Formula & Symmetry & Theory & Remark & Result \\
\hline
Ca2Au3Zn4Al & P-4m2, #115 & DFT (r2SCAN) & metallic, and in good metals electrons carry most of the heat & Pugh's ratio B/G 4.27; longitudinal speed of sound 3.52 km s⁻¹; transverse elastic wave velocity v_t 1.49 km s⁻¹; average elastic wave velocity v_m 1.68 km s⁻¹; Debye temp. 186 K; amorphous limit of the lattice thermal conductivity 0.50 W/(m K) \\
YIrGaAl4 & P4/mmm, #123 & DFT (r2SCAN) & - & wavelength at the reflectance minimum 410 nm; reflectance at the dip 44 % \\
K2OsNCl5 & Pnma, #62 & DFT (r2SCAN) & - & bulk modulus B 15 GPa \\
Ca3Cr3(PO4)4 & P-1, #2 & r2SCAN+U & - & number of 3d electrons per chromium atom in filled states 4.4; normalized first moment of the occupied Cr 3d projected density of states about the VBM -1.40 eV; number of 3p electrons per phosphorus atom in filled states 1.0; normalized first moment of the occupied P 3p projected density of states about the VBM -7.01 eV; number of 2p electrons per oxygen atom in filled states 5.1; normalized first moment of the occupied O 2p projected density of states about the VBM -4.81 eV \\
YCu2Br6 & C2/c, #15 & r2SCAN+U+rVV10 & - & avg. Bader vol. (Y) 14.8 Å³; avg. Bader vol. (Cu) 14.5 Å³; avg. Bader vol. (Br) 36.3 Å³ \\
InSnSe3 & P-31m, #162 & r2SCAN+rVV10 & - & electric field gradient (EFG) V_zz at selenium nuclei 22.6 ×10²¹ V/m²; EFG asymmetry parameter η at the Se site 0.13 \\
FeB-type MnB & - & DFT (r2SCAN) & - & d ln M/d ln V 0.85; bulk modulus (K) 268 GPa \\
Sc2Hf3Zn2 & R3m, #160 & DFT (r2SCAN) & - & N(E_F) including spin-orbit coupling 0.48 per eV per atom; E_coh with spin-orbit coupling 4.29 eV/atom \\
C12H8Cl2N2 & P21/c & r2SCAN+rVV10 & - & electron band mass 6.20 mₑ \\
HfVB2 & Amm2, #38 & DFT (r2SCAN) & - & bulk modulus B 219 GPa \\
Ca2AgAu7 & P-4m2 & DFT (r2SCAN) & - & ε_1 at 633 nm -5.6; optical dielectric constant (imaginary part, 633 nm) 9.7 \\
LaEuPd2As2 & P-3m1, #164 & DFT (r2SCAN) & - & electronic density of states at the Fermi level N(E_F) 0.64 per eV per atom \\